Simulation summary

Calculations on a free-standing (112) slab of tetragonal (P42/nmc) HfO2 with 8 cation layers (indices for (a, b, c) = (3.6, 3.6, 5.2) Å, 1 NH3(ads) per 36 Å² on each side) with r2SCAN+rVV10 (remark: not checked against measurements; it may have no barrier to the lower form; sensitive to the arrangement of H; only metastable) yield an abs(E_vac(top face) − E_vac(bottom face)) of 0.01 eV and an IE shift vs. bare film (from bulk E_v, avg. of both faces) of 1.16 eV.
Calculations on a free-standing (001) slab of tetragonal (P42/nmc) ZrO2 with 6 cation layers (indices for (a, b, c) = (3.6, 3.6, 5.2) Å, 3 H2O(ads) per 26 Å² on each side) with r2SCAN on r2SCAN+rVV10 geometries (remark: not checked against measurements; the film left that phase as it relaxed, and what it became depends on the search; some molecules are loosely bound and turn easily; sensitive to the arrangement of H) yield an abs(E_vac(top face) − E_vac(bottom face)) of 0.20 eV.